Computed values

wz-AlN containing Mg and Zr at overall cation-site fractions of 25% and 25%, with the dopants filling consecutive (0001) cation layers in turn, Al24Mg12Zr12N48 supercell, zero stress | r²SCAN+rVV10 | average Born effective charge of N perpendicular to the c axis -2.76 e | mean BEC of N along c -2.83 e
amorphous SiO2 with 4.1 OH per 100 Å² of surface, reaction O-H* + Hf(NEtMe)4 → O-Hf(NEtMe)3* + HNEtMe (Hf(NEtMe)4 = tetrakis(ethylmethylamido)hafnium) at a full inhibitor layer of butylphosphonic acid (bound by BuPO3H2 + OH* → PC4H10O3* + H2O; 3.4 per nm²), less one molecule per cell,, cell footprint 1.45 nm², gas pressure set to 10 Pa | transition-state theory on r²SCAN+rVV10 (remark: not checked against measurements; an unconfirmed saddle; one patch of a glass that a learned potential made; the slab has a lower form; with estimated vibrations) | log10 of the prefactor of the reaction from the adsorbed state in s⁻¹ at 250 °C 13.1 | base-10 logarithm of the unimolecular rate constant from the adsorbed state in s⁻¹ at 250 °C 4.8
wurtzite GaN (P63mc), vacancy of N next to interstitial H, charge +1, spin 1/2, about Cs symmetry, nucleus: Ga with 1 H at 1.79 Å and 3 N at 1.90 to 1.91 Å, 3.46 Å from the atom with the most spin | hybrid DFT (HSE06) (remark: this charge is never the stable one; the isotropic part lacks core polarization) | gallium-69 contact hyperfine constant 98.9 MHz | Ga-69 dipolar hyperfine constant A_dip (A∥ = A_iso + 2A_dip) 9.25 MHz
a-In-Zn-O (cation ratio In:Zn = 2:1), O atom (bonded to 4 In at 2.04 to 2.42 Å), quenched structure 2, no defects | LAK on r²SCAN geometries (remark: such values missed their lab check; a learned potential made the glass) | C_Q(¹⁷O) -1.82 MHz
amorphous Rh80N20 (a-Rh80N20), liquid-quenched, without atomic vibrations | PBEsol + Kubo-Greenwood (remark: the same calculation in r2SCAN missed its lab check on glasses; some light atoms bonded to each other; a learned potential made the glass) | residual resistivity 94.3 micro-ohm cm
amorphous In-Ga oxide (In:Ga = 2:1), O atom (bonded to 2 In and 1 Ga at 1.88 to 2.14 Å), defect-free, quenched sample 2 | r²SCAN with semicore states (remark: such values missed their lab check; a learned potential made the glass) | C_Q(¹⁷O) 5.98 MHz
dissociative electron attachment to gas-phase OsOCl yielding OsCl⁻ + O | CCSD(T)//ωB97X-D3(BJ) (remark: not checked against measurements; some of this molecule's thresholds have a large triples correction) | 0 K thermochemical limit for the reaction 4.21 eV
Si–O bond-breaking step in the wet etching of SiO2 (modeled by the Si(OH)F2-OSiH3 cluster) by CH3COOH(aq), 3 additional explicit waters, etchant concentration 1 mol/L, associative mechanism, alternative to the lowest-energy path located | LC-ωPBE-D3(BJ)/SMD//B3LYP-D4 (remark: this method missed its lab check) | Gibbs energy of activation at 25 °C taken as the largest increase from the reactants or any preceding minimum 78.2 kJ mol⁻¹
amorphous Ta2O5 with 4.7 OH per 100 Å² of surface, reaction O-H* + Hf(OiPr)4 → O-Hf(OiPr)3* + iPrOH (Hf(OiPr)4 = tetraisopropoxohafnium), cell footprint 1.27 nm², gas pressure set to 10 Pa | transition-state theory on ωB97M-V//r²SCAN+rVV10 (remark: r2SCAN+rVV10 missed its lab check on sticking probabilities; an upper limit; no saddle was found; one patch of a glass that a learned potential made; the adsorbed molecule has a nearly broken bond; the path is probably at a poor site; the slab has a lower form) | base-10 logarithm of the per-site net rate in s⁻¹ at 150 °C, assuming no competing reactions 2.6 | base-10 logarithm of the per-site net rate in s⁻¹ at 250 °C, assuming no competing reactions 4.0 | base-10 logarithm of the per-site net rate in s⁻¹ at 350 °C, assuming no competing reactions 4.0 | base-10 logarithm of the per-site net rate in s⁻¹ at 450 °C, assuming no competing reactions 4.0
a-InGaZnO (In:Ga:Zn = 1:3:2), In atom (bonded to 5 O; 3.95 Å from the defect) at interstitial H (charge +1; as a hydroxyl; nearest metals Zn at 2.4 Å, Zn at 2.5 Å, Ga at 2.6 Å, Zn at 2.7 Å and In at 2.7 Å) | HSE06 on r²SCAN geometries (remark: such values missed their lab check, which had only other elements; a learned potential made the glass) | ¹¹⁵In C_Q -178 MHz
polar orthorhombic (Pca21) HfO2 with Si on 6.25% of the cation sites and uncompensated vacancies on 3.12% of the O sites, stress-free, one quasi-random Hf30Si2O62 cell, uniform polarization reversal with the polar and spacer layers swapping roles | r²SCAN+rVV10 (remark: this method missed its lab check; real films switch at far lower fields) | homogeneous-switching coercive field from the path's steepest slope, forward 18.7 MV/cm | backward-switching intrinsic E_c, from the steepest gradient of the energy–polarization path 5.4 MV/cm
the aqueous equilibrium [Fe(H2O)6]²⁺ + C6H4N3⁻ ⇌ [Fe(C6H4N3)(H2O)5]⁺ + H2O, ligand, in any protonation state: benzotriazole | ωB97M-V/C-PCM//B3LYP-D4 with no outer waters (remark: the same calculation in ωB97M-V/SMD missed its lab check) | common logarithm of the equilibrium binding constant at 25 °C 8.1
O vacancy near the interface of SiO2 on a Si0.75Ge0.25(110) layer strained to the Si lattice, 0.6 Å from interface 2 in a-SiO2, coordinated by 2 Si | hybrid DFT (HSE06) (remark: one site in one model; one charge is only metastable; this method missed its lab check) | thermodynamic charge transition level ε(+1/0) referenced to the Si0.75Ge0.25 valence band maximum -2.79 eV | E_C − E_t (+1/0, Si0.75Ge0.25) 3.69 eV | E_t − E_v (+1/0), a-SiO2 1.08 eV | separation between the amorphous SiO2 conduction-band edge and the +1/0 trap level, E_C − E_t 6.40 eV
Si2N2O (Cmc21), vacancy of N next to interstitial H, charge -1, spin 1/2, about C1 symmetry, nucleus: Si with 1 O at 1.65 Å, 2 N at 1.75 to 1.77 Å and 1 Si at 2.52 Å, 3.11 Å from the atom with the most spin | PBEsol on HSE06 geometries (remark: this charge is never the stable one; the isotropic part lacks core polarization) | isotropic HFCC of ²⁹Si -359 MHz | ²⁹Si dipolar hyperfine coupling T (A∥ = a_iso + 2T) -17.0 MHz
cubic boron nitride, hydrogen-for-nitrogen substitution, defect charge +1, spin moment 1 μ_B, 1×10²⁰ defects per cm³, phonon-electron scattering not included | PBEsol (partly with r²SCAN force constants) + T-matrix and Boltzmann transport (remark: the same calculation in r2SCAN missed its lab check on dopants that give free carriers; leaves out scattering by the defect's spin or reorientation; from a small supercell, whose images affect the defect strongly) | κ_L (300 K, defect mass perturbation only) 754 W/m·K
an O vacancy holding one H in amorphous In-Ga oxide (In:Ga = 1:5), charge -1, with H bonded to In at 1.89 Å, In at 2.01 Å, and 2.40 Å from the nearest O | DFT (r2SCAN) (remark: a learned potential made the glass; this method's wavenumbers just missed their lab check) | highest harmonic vibrational frequency of H 1343 cm^-1 | Bader atomic charge of H -0.48 e
C11b MoSi2 (112)[1-10] symmetric tilt GB with Cl on Mo sites, 1.22 solute atoms/nm² | r²SCAN + Landauer transport (remark: this method missed its lab check on pure metals' clean boundaries; may not be converged; sensitive to the cell, as the crystal has few channels) | added area-specific resistance vs. the undoped boundary 6 fΩ m² | AR 20.9 fΩ m² | electron reflection coefficient R (mean) 73.0 % | Landauer G/A 0.03502 ×10¹⁵ S/m²
gallium monoarsenide, lead-for-gallium substitution, 1×10²⁰ cm⁻³ of defects in the +1 charge state, neglecting phonon-carrier scattering | HSE06 (partly with r²SCAN force constants) + T-matrix and Boltzmann transport (remark: the same calculation in r2SCAN missed its lab check on dopants that give free carriers; the defect's scattering is probably a little low; from a small supercell, whose images affect the defect strongly) | reduction in lattice thermal conductivity at 300 K 45 % | Δ(1/κ) at 300 K 18 m K/kW
gas-phase reaction BiH2Br → BiH2 + Br | PBE0-D3(BJ) (remark: not checked against measurements) | bond-breaking enthalpy at 298 K 252.9 kJ mol⁻¹ | entropy of reaction at 298 K and 1 bar 118 J/(mol K)
gas-phase reaction Ru(EtCp)(dmpd) + H2O → Ru(dmpd)(OH) + EtCpH, dmpd: 2,4-dimethylpentadienyl | transition-state theory on ωB97M-V//PBE0-D3(BJ) (remark: not checked against measurements; the saddle lies below the separated products; the barrier from the reactants' complex may be much higher) | decadic logarithm of the rate per molecule (s⁻¹) at T = 200 °C with 100 Pa of the co-reactant -18.2 | decadic logarithm of the rate per molecule (s⁻¹) at T = 300 °C with 100 Pa of the co-reactant -14.7 | decadic logarithm of the rate per molecule (s⁻¹) at T = 400 °C with 100 Pa of the co-reactant -12.1
a free-standing (001) film of 6 cation layers cut from monoclinic (P21/c) HfO2, 2×1 cell, bare, doped with 1 Ti for Hf per 53 Å² cell, dopants in the outermost cation layer | one-shot HSE06 on r²SCAN+rVV10 orbitals and geometries (remark: the same calculation in r2SCAN+rVV10 missed its lab check) | Ti seg. energy vs. mid-film position (favorable when negative) -0.564 eV per Ti
dmbd adsorbed on Al-terminated RuAl(100), dmbd: 2,3-dimethylbutadiene | r²SCAN+rVV10//rev-vdW-DF2 (remark: the same calculation in rev-vdW-DF2 missed its lab check) | ΔE_ads (negative for stable adsorption) -1.93 eV | ΔE_form (ref. CH4(g) and H2(g)) 4.58 eV
perovskite SrTiO3 with 1 Ti replaced by Mg and 2 Sr by La in a supercell of 8 formula units, most stable arrangement identified, P1 cell fully relaxed at 0 GPa | DFT (PBEsol) (remark: not checked against measurements) | lowest zone-center optical phonon frequency of the 40-atom cell without LO-TO splitting 43 cm^-1 | frequency of the highest zone-center optical mode (40 atoms per cell, no LO/TO splitting) 798 cm^-1
O vacancy holding one H in amorphous Ga-Zn oxide (Ga:Zn = 2:1), H bound to Ga/Zn at 1.63/1.87 Å, q = 0, no O closer to H than the one at 2.77 Å | DFT (r2SCAN) (remark: a learned potential made the glass) | Bader atomic charge of H -0.45 e